Simulation summary

compound  system  functional  remark  result
+2 charged peroxide defect (self-trapped holes) in amorphous InGaZnO$_{4}$ with a low density of 5.53 g cm⁻³  located within a few Å of an O atom contributing to the VBM, whose bonds were originally 1.82 Å to Ga, 2.03 Å to Zn and 2.05 Å to In  r²SCAN  a learned potential made the glass; not checked against measurements, and a related check on crystals missed; one site in one model  trap depth E$_{c}$ − E$_{t}$ (0/2+) 1.31 eV; trap level E$_{t}$ − E$_{v}$ (0/2+) 0.15 eV
interstitial O$_{2}$ in amorphous In-Ga-O (In:Ga = 1:2)  site bordering a void, geometry at charge 0: spin-triplet O$_{2}$, both O atoms without metal bonds  HSE06 (relaxed in HSE06)  a learned potential made the glass; not checked against measurements, and a related check on crystals missed; one site in one model; includes a lasting rearrangement of the glass  trap depth E$_{c}$ − E$_{t}$ (2-/0) 1.05 eV; trap depth E$_{c}$ − E$_{t}$ (2-/-) 0.94 eV
F on O's site in amorphous In-Zn oxide (In:Zn = 1:5)  at an O site originally bonded to Zn at 1.94 Å, Zn at 1.94 Å, Zn at 1.96 Å, Zn at 1.96 Å  HSE06 (relaxed in HSE06)  a learned potential made the glass; not checked against measurements; one site in one model; includes a lasting rearrangement of the glass  trap depth E$_{c}$ − E$_{t}$ (-/+) -0.68 eV
substitutional N on the O site in amorphous Ga-Zn-O (Ga:Zn = 1:5)  mean across sites  HSE06  a learned potential made the glass; not checked against measurements, and a related check on crystals missed; a single hole may be bound too weakly  trap depth E$_{c}$ − E$_{t}$ (0/+) 1.24 eV; trap depth E$_{c}$ − E$_{t}$ (-/0) 0.95 eV; trap level E$_{t}$ − E$_{v}$ (0/+) 1.29 eV; trap level E$_{t}$ − E$_{v}$ (-/0) 1.58 eV
amorphous indium gallium oxide (In:Ga = 1:1 in atomic ratio) with interstitial oxygen  mean across sites  HSE06  a learned potential made the glass; not checked against measurements, and a related check on crystals missed; the RPA puts such levels lower in energy  trap depth E$_{c}$ − E$_{t}$ (2-/0) 0.95 eV
self-trapped holes (peroxide, charge state +2) in amorphous In-Zn-O (In:Zn = 2:1)  on atoms within a few Å of an O site at the top of the valence band, originally bonded to Zn at 1.91 Å, Zn at 2.13 Å, In at 2.14 Å, In at 2.18 Å  HSE06 (relaxed in HSE06)  a learned potential made the glass; not checked against measurements, and a related check on crystals missed; one site in one model; includes a lasting rearrangement of the glass  trap depth E$_{c}$ − E$_{t}$ (0/2+) 1.00 eV; trap depth E$_{c}$ − E$_{t}$ (+/2+) 0.42 eV; trap level E$_{t}$ − E$_{v}$ (0/2+) 0.97 eV; trap level E$_{t}$ − E$_{v}$ (+/2+) 1.55 eV
substitutional N on the O site in amorphous Ga-Zn-O (Ga:Zn = 5:1)  site: O, original bonds: O–Ga 1.82 Å, O–Ga 1.84 Å, O–Ga 1.95 Å  DD-PBE0  a learned potential made the glass; not checked against measurements, and a related check on crystals missed; one site in one model; may include the glass's own relaxation; includes a lasting rearrangement of the glass  trap depth E$_{c}$ − E$_{t}$ (-/+) 1.38 eV; trap level E$_{t}$ − E$_{v}$ (-/+) 3.28 eV
nitrogen incorporated in place of oxygen in an amorphous oxide of In, Ga and Zn in the atomic ratio 2:1:3  O site, pre-defect nearest-neighbor distances 2.10 Å (In), 2.10 Å (In), 2.17 Å (Zn), 2.26 Å (In)  HSE06  a learned potential made the glass; not checked against measurements, and a related check on crystals missed; a single hole may be bound too weakly; one site in one model  trap depth E$_{c}$ − E$_{t}$ (0/+) 0.50 eV; trap depth E$_{c}$ − E$_{t}$ (-/0) 0.48 eV; trap level E$_{t}$ − E$_{v}$ (0/+) 1.75 eV; trap level E$_{t}$ − E$_{v}$ (-/0) 1.78 eV
self-trapped-hole peroxide state (q = +2) in a-In-Ga-Zn-O with In:Ga:Zn = 2:3:1  on atoms within a few Å of an O site at the top of the valence band, originally bonded to Ga at 1.89 Å, Zn at 2.12 Å, In at 2.24 Å, In at 2.33 Å  HISS  a learned potential made the glass; not checked against measurements, and a related check on crystals missed; one site in one model  trap depth E$_{c}$ − E$_{t}$ (0/2+) 2.54 eV; trap level E$_{t}$ − E$_{v}$ (0/2+) 1.12 eV
fluorine incorporated in place of oxygen in an amorphous oxide of In, Ga and Zn in the atomic ratio 1:1:2  mean across sites  HISS  a learned potential made the glass; not checked against measurements; some of its traps are shallow in r2SCAN, and may ionise in a larger cell  trap depth E$_{c}$ − E$_{t}$ (-/+) -0.31 eV
H_i in a-In-Ga-Zn-O (In:Ga:Zn = 1:3:6)  154-atom supercell, sample 1  DD-PBE0  a learned potential made the glass; not checked against measurements  (+1/-1) transition level below the conduction band minimum (most stable site for each charge state, hydride only for charge -1) 0.09 eV; (+1/-1) charge transition level below the conduction band minimum, between the most stable site of each charge state 0.22 eV
indium adatom on free-standing monolayer hexagonal BN  -  dielectric-dependent range-separated hybrid r2SCAN  the conduction band edge is a weakly bound state; such values missed their lab check  trap depth E$_{c}$ − E$_{t}$ (0/+) 4.14 eV
interstitial O$_{2}$ molecule in amorphous In-Ga-Zn oxide (In:Ga:Zn = 1:1:4)  site bordering a void, geometry at charge 0: spin-triplet O$_{2}$, both O atoms without metal bonds  DD-PBE0  a learned potential made the glass; not checked against measurements, and a related check on crystals missed; one site in one model  trap depth E$_{c}$ − E$_{t}$ (2-/0) 0.92 eV; trap depth E$_{c}$ − E$_{t}$ (-/0) 1.18 eV; trap depth E$_{c}$ − E$_{t}$ (2-/-) 0.65 eV
substitutional F on the O site in amorphous In-Ga-O (In:Ga = 2:1)  mean across sites  DD-PBE0  a learned potential made the glass; not checked against measurements; some of its traps are shallow in r2SCAN, and may ionise in a larger cell  trap depth E$_{c}$ − E$_{t}$ (-/+) -0.82 eV
nitrogen incorporated in place of oxygen in an amorphous oxide of In, Ga and Zn in the atomic ratio 2:1:2  O site, first shell in the undefected cell: 2 Zn at 2.03, 2.08 Å + 2 In at 2.11, 2.25 Å  HISS  a learned potential made the glass; not checked against measurements, and a related check on crystals missed; one site in one model  trap depth E$_{c}$ − E$_{t}$ (-/+) 1.17 eV; trap level E$_{t}$ − E$_{v}$ (-/+) 2.14 eV
self-trapped holes (a peroxide at charge +2) in amorphous In-Ga-Zn oxide (In:Ga:Zn = 4:2:3)  mean over sites at the top of the valence band  DD-PBE0  a learned potential made the glass; not checked against measurements, and a related check on crystals missed  trap depth E$_{c}$ − E$_{t}$ (0/2+) 1.81 eV; trap level E$_{t}$ − E$_{v}$ (0/2+) 1.24 eV